Calculated properties

| Crystal | Space group | System | Method | Remark | Transition level above valence band (+1/0) [eV] | Transition level below conduction band (+1/0) [eV] |
|---|---|---|---|---|---|---|
| Sr4SeS3 | #12 | Er substitutional on Sr, Wyckoff position 4i (0.37, 0, 0.13) | HSE | 4f levels left out | 3.22 | 0.05 |